Simulation summary

compound; case; functional; remark; result
amorphous InGaZnO4; "Zn atom (bonded to 4 O; 2.70 Å from the defect) at interstitial H (charge -1; as H on metal; nearest metals Zn at 1.7 Å, In at 1.9 Å, Zn at 2.7 Å, In at 2.9 Å and Ga at 3.3 Å)"; r2SCAN; "such values missed their lab check; a learned potential made the glass; usually not the lowest form at this charge; includes a lasting rearrangement of the glass"; "⁶⁷Zn quadrupole coupling C_Q (eQV_zz/h) -15.3 MHz; quadrupole asymmetry parameter η 0.29"
SO₂/a-SiO₂ with 4.1 surface OH groups per nm²; coverage 0.69 × 10¹⁴ cm⁻², molecular state; r2SCAN+rVV10; "one small patch, and a learned potential made the glass; the surface is metastable, as it has a lower form; at best metastable, as a reacted form is lower in r2SCAN+rVV10"; "shortest donor-H-to-acceptor distance in O-H···O hydrogen bonds from the surface 1.99 angstrom; largest change in S-O bond length on adsorption 0.004 angstrom"